Simulation summary

formula; space group; case; method; remark; result
cubic PtAl₂; Fm-3m; O bound to the Al vacancy, 3-fold Al-coordinated O, one Pt transferred from the Pt to the Al sublattice, relative to the defect-free host, O supplied by H₂O with H₂ as by-product, Al at its elemental chemical potential; r²SCAN+rVV10 on rescaled r²SCAN geometries; not checked against measurements; "solution energy without ZPE correction 2.19 eV; E_sol incl. r2SCAN ZPE 1.96 eV"
hexagonal TaN; P-6m2; B bound to the N vacancy, B neighboring 6 Ta, incl. N vacancy formation, μ_B from B₂H₆ with H₂ as product, μ_N from pure N; PBEsol on rescaled r²SCAN geometries; not checked against measurements; "solution energy without ZPE correction 3.12 eV; E_sol incl. r2SCAN ZPE 2.82 eV"
cubic Ta; Im-3m; O–vacancy complex, O coordinated by 5 Ta, vacancy formation energy included, O referenced to gas-phase O₂; r2SCAN; not checked against measurements; "solution energy without ZPE correction -1.97 eV; ZPE-corrected solution energy -1.94 eV"
cubic Rh; Fm-3m; P–vacancy complex, P coordinated by 12 Rh, vacancy formation energy included, P referenced to gas-phase P2; r²SCAN+rVV10 on rescaled r²SCAN geometries; "not checked against measurements; it has a very soft mode at the vacancy, so its vibrations are rough"; E_sol incl. r2SCAN ZPE -1.49 eV
vitreous Al₃O₃N; -; one Ar atom, lowest-energy site in one cell, centered 2.48 Å from the nearest atom of the pristine glass, shortest contact Ar–O 2.71 Å; rev-vdW-DF2 on r²SCAN+rVV10 geometries; "not checked against measurements; a learned potential made the glass"; ΔE_sol (free gas → dissolved state, negative if exothermic) 1.15 eV
orthorhombic TiSi₂; Fddd; Au dopant on a Ti site; optB86b-vdW on r²SCAN geometries; not checked against measurements; Au impurity formation energy, referenced to bulk Au and bulk Ti 2.96 eV
Mo interstitial in a-Ta₅₀Si₂₀N₃₀; -; initially placed in the largest voids and relaxed, averaged over sites; PBEsol on r²SCAN geometries; "not checked against measurements; a learned potential made the glass; the glass settled further at some sites"; solution energy with respect to elemental bulk Mo 0.10 eV
cubic AuAl₂; Fm-3m; C interstitial, most stable position, C coordination: 4 Al + 1 Au, C precursor: CH₄, by-product: H₂; PBEsol on rescaled r²SCAN geometries; not checked against measurements; "solution energy without ZPE correction 4.62 eV; E_sol incl. r2SCAN ZPE 4.07 eV"
cubic TiN; Fm-3m; Mn dopant on a N site; RPBE on r²SCAN geometries; not checked against measurements; defect formation energy of dissolved Mn, chemical potentials set by bulk Mn and N₂ 6.78 eV
cubic Co; Fm-3m; F interstitial, ferromagnetic state, most favorable site, F–Co coordination number 4, F from gaseous F₂; RPBE; not checked against measurements; "solution energy without ZPE correction 1.39 eV; ZPE-corrected solution energy 1.44 eV"
cubic Al₃Sc; Pm-3m; O bound to the Al vacancy, O coordinated by 3 Al and 2 Sc, vacancy formation energy included, O from H₂O releasing H₂, removed Al referenced to elemental Al; r²SCAN+rVV10 on rescaled r²SCAN geometries; not checked against measurements; "solution energy without ZPE correction 0.55 eV; E_sol incl. r2SCAN ZPE 0.32 eV"
Cu interstitial in a-HfSiO₄; -; charge state +1, E_F at midgap, averaged over the lowest-energy site of each cell; r2SCAN; "not checked against measurements; a learned potential made the glass"; "solution energy with respect to elemental bulk Cu 0.66 eV; solution energy relative to a free Cu atom -3.24 eV"
orthorhombic NiSi; Pnma; Au dopant on a Ni site; PBEsol on r²SCAN geometries; not checked against measurements; Au impurity formation energy, referenced to bulk Au and bulk Ni 1.76 eV
tetragonal Mo₂N; I4₁/amd; Cu dopant on a N site; r2SCAN; "not checked against measurements; the host's order may not be its lowest; the perfect host can distort, which makes this less sure"; defect formation energy of dissolved Cu, chemical potentials set by bulk Cu and N₂ 4.50 eV
phosphosilicate glass with one P to eight Si (modelled as Si32P4O74); -; one Kr atom, at one cell's lowest site, centred 3.08 Å from the nearest atom of the undisturbed glass, closest contact Kr to O 3.18 Å; rev-vdW-DF2 on r²SCAN+rVV10 geometries; "not checked against measurements; the glass is a bond-switching model"; ΔE_sol (free gas → dissolved state, negative if exothermic) -0.21 eV
vitreous Al₂O₃; -; one H2O molecule, lowest-energy site in one cell, centered 1.59 Å from the nearest atom of the pristine glass, shortest contact H–O 1.64 Å; r²SCAN+rVV10; "not checked against measurements; a learned potential made the glass; bonds of the glass change; for the intact gas, which may also react with the glass"; "ΔE_sol (free gas → dissolved state, negative if exothermic) -1.22 eV; ZPE term in the dissolution energy 0.13 eV"
cubic ScAl; Pm-3m; F interstitial, most stable position, F coordination: 2 Al + 4 Sc, F precursor: HF, by-product: H₂; RPBE on rescaled r²SCAN geometries; not checked against measurements; "solution energy without ZPE correction 0.17 eV; E_sol incl. r2SCAN ZPE 0.10 eV"
tetragonal WSi₂; I4/mmm; B interstitial, B at the most stable site, with 4 Si and 4 W neighbors, relative to α-rhombohedral boron; r²SCAN+rVV10 on rescaled r²SCAN geometries; not checked against measurements; solution energy without ZPE correction 2.76 eV
OSG (SiCOH) with a Si-CH₂-Si to Si-O-Si ratio of 1:3 (Si₃₂C₁₆O₄₈H₃₂ cell); -; one Cl2 molecule, lowest-energy site in one cell, centered 3.21 Å from the nearest atom of the pristine glass, shortest contact Cl–O 2.70 Å; r²SCAN+rVV10; "not checked against measurements; the glass is a bond-switching model; for the intact gas, which may also react with the glass"; "ΔE_sol (free gas → dissolved state, negative if exothermic) -0.60 eV; ZPE term in the dissolution energy 0.02 eV"
sp²-bonded amorphous BN; -; one Xe atom, lowest-energy site in one cell, centered 2.82 Å from the nearest atom of the pristine glass, shortest contact Xe–N 3.09 Å; r²SCAN+rVV10; "not checked against measurements; the glass is a bond-switching model"; "ΔE_sol (free gas → dissolved state, negative if exothermic) 0.36 eV; ZPE term in the dissolution energy 0.02 eV"
interstitial Cu atom in porous organosilicate glass (SiCOH) with two methyls per three Si atoms; -; charge state +2, E_F at midgap, averaged over the lowest-energy site of each cell; HSE06 on r²SCAN geometries; "not checked against measurements; the glass is a bond-switching model"; solution energy relative to a free Cu atom 1.61 eV
Ge interstitial in a-Si₃N₄; -; charge state +4, E_F at midgap, averaged over the lowest-energy site of each cell; HSE06 on r²SCAN geometries; "not checked against measurements; a learned potential made the glass; the guest binds to a flaw of the glass in some cells"; solution energy relative to a free Ge atom 2.51 eV
amorphous SiOₓ with x = 1.75 (modelled as Si40O70); -; one H2O molecule, at one cell's lowest site, centred 2.71 Å from the nearest atom of the undisturbed glass, closest contact H to O 1.90 Å; PBE0-D3(BJ) on r²SCAN+rVV10 geometries; "not checked against measurements; the glass is a bond-switching model"; ΔE_sol (free gas → dissolved state, negative if exothermic) -0.52 eV
vitreous HfO₂; -; one He atom, lowest-energy site in one cell, centered 2.57 Å from the nearest atom of the pristine glass, shortest contact He–O 2.60 Å; rev-vdW-DF2 on r²SCAN+rVV10 geometries; "not checked against measurements; a learned potential made the glass"; ΔE_sol (free gas → dissolved state, negative if exothermic) 0.11 eV
Hf interstitial in a-TiN; -; initially placed in the largest voids and relaxed, averaged over sites; RPBE on r²SCAN geometries; "not checked against measurements; a learned potential made the glass; the glass settled further at some sites"; solution energy with respect to elemental bulk Hf -0.55 eV
hexagonal Ti; P6₃/mmc; F–vacancy complex, F neighboring 5 Ti, incl. vacancy formation, μ_F from HF with H₂ as product; r2SCAN; not checked against measurements; "solution energy without ZPE correction 0.55 eV; ZPE-corrected solution energy 0.49 eV"
Ni interstitial in a-Al₂O₃; -; net charge 0, mean of per-cell minimum-energy sites; HSE06 on r²SCAN geometries; "not checked against measurements; a learned potential made the glass"; solution energy relative to a free Ni atom -1.26 eV
hydrogenated silicon nitride glass (SiN:H, H atomic fraction 20%) represented by Si₄₄N₆₂H₂₆; -; one N2 molecule, lowest-energy site in one cell, centered 2.9 Å from the nearest atom of the pristine glass, shortest contact N–H 2.42 Å; rev-vdW-DF2 on r²SCAN+rVV10 geometries; "not checked against measurements; the glass is a bond-switching model; for the intact gas, which may also react with the glass"; ΔE_sol (free gas → dissolved state, negative if exothermic) -0.36 eV
hexagonal NbN; P-6m2; Al dopant on a Nb site; PBEsol on r²SCAN geometries; not checked against measurements; Al impurity formation energy, referenced to bulk Al and bulk Nb 2.47 eV
Si₄₀C₄₄H₆₀ model of a-SiC:H at 42 at% H; -; one H2 molecule, lowest-energy site in one cell, centered 2.37 Å from the nearest atom of the pristine glass, shortest H–H contact 2.32 Å; PBE0-D3(BJ) on r²SCAN+rVV10 geometries; "not checked against measurements; the glass is a bond-switching model"; ΔE_sol (free gas → dissolved state, negative if exothermic) -0.13 eV
hydrogenated amorphous silicon carbonitride (SiCN:H) with 21% H (modelled as Si46N32C26H28); -; one H2 molecule, at one cell's lowest site, centred 2.42 Å from the nearest atom of the undisturbed glass, closest contact H to H 2.38 Å; r²SCAN on r²SCAN+rVV10 geometries; "not checked against measurements; the glass is a bond-switching model; for the intact gas, which may also react with the glass"; ΔE_sol (free gas → dissolved state, negative if exothermic) -0.05 eV
cubic HfN; Fm-3m; Al dopant on a N site; optB86b-vdW on r²SCAN geometries; not checked against measurements; defect formation energy of dissolved Al, chemical potentials set by bulk Al and N₂ 8.40 eV